First-principles data

Task: estimate the ωB97M-V//ωB97X-D3(BJ) result for the gas-phase dissociation MoO2(OEt)⁻ → MoO(OEt) + O⁻ (remark: not checked against measurements).
Answer: D(0 K) 6.63 eV

Q: What does LAK on r²SCAN geometries give for an O atom (bonded to 3 In and 1 Zn at 1.98 to 2.23 Å) in amorphous In-Ga-Zn oxide (In:Ga:Zn = 3:1:2) (defect-free, quenched sample 3) (remark: such values missed their lab check; a learned potential made the glass)?
A: The NQCC C_Q for ¹⁷O is -1.96 MHz.

Q: What does transition-state theory on RPBE//r²SCAN+rVV10 give for the reaction Br* + H* → HBr(g) (recombinative desorption) at two bonded surface atoms (Ge-Br and Ge-H) on Si(110) with H termination away from the reaction site (1.25 nm² surface cell) (remark: r2SCAN+rVV10 missed its lab check on barriers; the products lie above the transition state)?
A: The log10 of the rate constant in s⁻¹ at 400 °C is 0.7, the log10 of the rate constant in s⁻¹ at 600 °C is 3.6, the log10 of the rate constant in s⁻¹ at 800 °C is 5.4 and the log10 of the rate constant in s⁻¹ at 1000 °C is 6.7.

Task: estimate the transition-state theory on optB88-vdW//r²SCAN+rVV10 result for the reaction [C5H7O2]* + MoOF4 → F* + [C5H7O2]MoOF3* at a full inhibitor layer of acetylacetone (enol) (bound by Hacac → C5H7O2* + ½ H2; 2.7 per nm²) on pristine W(110) (1.48 nm² periodic slab, gas held at 10 Pa) (remark: not checked against measurements; an unconfirmed saddle; the adsorbed precursor is ionized, so this holds only at about one per cell; with estimated vibrations).
Answer: log10 of the surface reaction rate constant relative to the adsorbed state, k in s⁻¹, T = 400 °C 3.5

Task: estimate the RPBE result for a vacant Os site at the Si-terminated (111) facet of OsSi (structure type CsCl) (ideal surface with the energetically preferred termination) (remark: not checked against measurements; this ideal face wouldn't be stable in equilibrium).
Answer: E_form^eff (T = 300 °C, vs. bulk crystal at exact stoichiometry) 0.44 eV

Task: estimate the ωB97M-V//ωB97X-D3(BJ) result for gaseous BCl2(SMe) (name: dichloro(methanethiolato)borane).
Answer: cation energy change on optimisation from the neutral molecule's geometry -0.29 eV

Q: What does r²SCAN give for H interstitial in amorphous InGaZnO4 (cooling rate 3 K/ps) (charge -1, H bonded to an O whose neighbours are Zn at 2.08 Å, In at 2.15 Å, In at 2.43 Å, next O at 2.22 Å from the H) (remark: a learned potential made the glass; this method's wavenumbers just missed their lab check)?
A: The calculated harmonic O-H stretch frequency is 3684 1/cm, the d_O-H is 0.968 Å and the Bader charge of the hydrogen atom is 0.57 e.

Task: estimate the r²SCAN+rVV10 result for NiCp2 adsorbed on a free monolayer of MoS2 (molecular adsorption, coverage 0.72 nm⁻²).
Answer: shortest non-bonded adsorbate C to surface S distance 3.30 Å and largest adsorption-induced change in Ni-C bond length -0.010 Å

Q: What does rev-vdW-DF2 give for the reaction Hf(N(CH3)2)(NH2)* + H* → Hf(NH2)* + HN(CH3)2* on Hf/N-terminated HfN(100) (remark: this method puts whole depositions too far uphill; the program warned about an electronic state)?
A: The reaction energy relative to isolated adsorbed species, without coadsorbate interactions is 1.75 eV.

Task: estimate the scalar-relativistic ωB97M-V result for an isolated neutral Na–In atom pair (pair energy minus the sum of the isolated-atom energies, lowest state found) (remark: not checked against measurements).
Answer: V(r = 0.5 Å) 1050.5 eV, V(r = 0.6 Å) 596.6 eV, V(r = 0.7 Å) 362.5 eV, V(r = 0.8 Å) 232.8 eV, V(r = 0.9 Å) 152.7 eV and V(r = 1 Å) 97.15 eV

Task: estimate the RPBE-D3//r²SCAN+rVV10 result for AlEt3 adsorbed on amorphous SiO2 with 4.1 Si-CH3 per nm² (coverage 0.69 per nm², reacted: split into AlC4H10 (on O) and C2H5 (on Si), 1 Al-C bond opened) (remark: not checked against measurements; one small patch, and a learned potential made the glass; counts from the monomer, though the vapour can be largely dimers; other products may be lower).
Answer: reactive adsorption energy E_ads vs. gas-phase adsorbate (more negative = stronger binding) -1.81 eV

Q: What does PBEsol give for a rutile-based superlattice of TiO2 and SnO2 layered parallel to the (110) plane (layers alternately 2 and 1 cation planes thick, stress-free, space group P2/m, a ≤ b in the ideal rutile setting, mechanically clamped single-domain response at 0 K) (remark: the same calculation in r2SCAN+rVV10 missed its lab check; the rutile cell can't hold a distortion that may lower it; undoped rutile TiO2 comes out much too soft)?
A: The average total (electronic + ionic) dielectric constant is 141, the static permittivity ε⊥ perpendicular to the layers is 36.1, the total (electronic + ionic) dielectric constant along a is 29.2, the zero-frequency dielectric constant for E ∥ b is 27.5 and the c-axis static dielectric constant is 366.